Simulation summary

Crystal, Space group, Case, Method, Remark, Result
zinc blende gallium arsenide, F-43m, Ni-on-Ga substitution (Ni_Ga), DFT-r2SCAN, this charge state isn't settled, Bader charge on Ni for defect charge state q = 0 0.38 e
scandium trialuminide, Pm-3m, "randomly placed Al atoms on Sc sites, concentration 48% on the scandium sublattice, 12.0 per 100 sites overall, frozen ions, orientationally averaged", r2SCAN + Kubo-Greenwood on PBEsol geometries, not checked against measurements, residual resistivity ρ0 41.4 μΩ·cm; specific residual resistivity of the defects ρ0/c 3.4 μΩ cm per % of sites
amorphous InGaZnO4, -, "O atom (bonded to 1 In and 3 Zn; 2.73 Å from the defect) at interstitial H (charge +1; as a hydroxyl; nearest metals Zn at 2.4 Å, Zn at 2.5 Å, Zn at 2.6 Å, In at 2.7 Å and Zn at 2.9 Å)", DFT-r2SCAN, such values missed their lab check; a learned potential made the glass; includes a lasting rearrangement of the glass, C_Q(¹⁷O) -2.49 MHz; quadrupole asymmetry parameter η 0.80
gaseous ZnMe(NC4H8), -, name: methyl(pyrrolidino)zinc, r2SCAN-D4//ωB97X-D3(BJ), not checked against measurements, vertical IE 7.25 eV; first adiabatic ionization energy 6.85 eV
ordered Hf0.5Zr0.5O2, P-1, "Cr-on-Zr substitution (Cr_Zr), ordered phase of the alloy", DFT-HSE06, this method missed its lab check, highest stable charge state 2 e; lowest charge state that is stable -2 e
polar orthorhombic (Pca21) ZrO2 with Nd on 6.25% of the cation sites and compensating vacancies on 1.56% of the O sites, -, "stress-free, one quasi-random Zr30Nd2O63 cell, uniform polarization reversal through the tetragonal structure", HSE06 on r2SCAN+rVV10 geometries, not checked against measurements, "transition-state energy for polarization switching, relative to the initial polar state 38.8 meV per formula unit"
m-hafnium oxide, -, "C–Mg complex (C_O–Mg_Hf), minimum-energy configuration at every charge state", DFT-HSE06, the supercell may bias an open shell's anisotropy; not checked against measurements, "dΔE_f/dε for (001) in-plane biaxial strain (positive in tension), q = +1, εF = 0 at the VBM 15 meV/%; linear coefficient of E_f(ε) for uniaxial stress in the [100] direction, ε > 0 in tension, charge state +1, εF at the VBM -47 meV/%"
freestanding monolayer h-BN with Ge substituted at the N site, -, -, DFT-HSE06, the conduction band edge is a weakly bound state; such values missed their lab check, donor level (0/1+) below Ec 4.89 eV; acceptor level (1-/0) below Ec 2.43 eV
titanium monosilicide, Pnma, "interstitial N atom (N_i), lowest-energy site, N coordinated by 4 Ti and 2 Si, relative to gas-phase N2", PBEsol on rescaled r2SCAN geometries, not checked against measurements, solution energy without ZPE correction 0.21 eV; solution energy including r2SCAN zero-point energy 0.21 eV
Ti-site-substituted SrTiO3 in the perovskite structure (1 Zr per 4 f.u.), -, "(111) layer, -2% equibiaxial strain, P1 space group, pc axes a ≤ b ≤ c", DFT (LDA), the same calculation in PBEsol on the r2SCAN+rVV10 structure missed its lab check; for one orientation of the dopants, optical dielectric constant ε_opt (E ∥ a) 5.79; ε∞ along b 5.80; ε^∞_cc 5.71
gaseous SnEt4⁺, -, "doublet, cation of: tetraethyltin", ωB97X-D3(BJ), -, charge on the Sn atom from Hirshfeld population analysis (HPA) 0.61 e; least positive Hirshfeld charge on one ethyl ligand 0.02 e; most positive Hirshfeld charge on one ethyl ligand 0.32 e; unpaired spin population on tin from Hirshfeld analysis 0.16; lowest Hirshfeld spin population on one ethyl ligand 0.03; highest Hirshfeld spin population on one ethyl ligand 0.74
gas-phase reaction e + InCl(PH3) → PH3⁺ + InCl + 2e, -, -, CCSD(T)//ωB97X-D3(BJ), not checked against measurements, thermochemical threshold at 0 K 9.97 eV
the reaction NO* → N* + O* on Ru(10-15), -, -, rev-vdW-DF2, -, "N-O bond length in the transition state (breaking bond) 1.55 Å; magnitude of the imaginary vibrational wavenumber at the saddle point, slab kept rigid 391 cm-1; Bader charge on the adsorbate in the transition state (net) -1.19 e; zero-point vibrational energy correction to the forward reaction barrier -0.03 eV"
4H-SiC (P63mc) with Ga on 0.781% of the Si sites (3.8×10²⁰ cm⁻³), -, "periodic array of neutral dopants, site beside 4 C (hexagonal), at the undoped r2SCAN lattice, site symmetry 3m, no spin-orbit coupling", DFT-r2SCAN, "not checked against measurements; another form is close in energy, and other methods may prefer it", "VBM energy of the doped crystal relative to the pristine VBM, after alignment at the host cores 0.083 eV; fraction of spectral weight preserved at the valence band edge 73 %; fraction of the valence band edge state on gallium 3.6 %; shift of the conduction band minimum on doping, referenced to the host atomic cores 0.024 eV; spectral weight retained by the conduction band edge 98 %; percentage contribution of gallium to the conduction band minimum (CBM) 0.3 %"
Y3Pd2, R-3, r2SCAN structure, r2SCAN + SOC, "a lower, magnetic state may exist", average Fermi velocity 1.87 ×10⁵ m/s
CH2NCH2/Cu(111), -, -, r2SCAN+rVV10//rev-vdW-DF2, the same calculation in rev-vdW-DF2 missed its lab check, "formation energy referenced to gas-phase CH4, NH3 and H2 3.22 eV"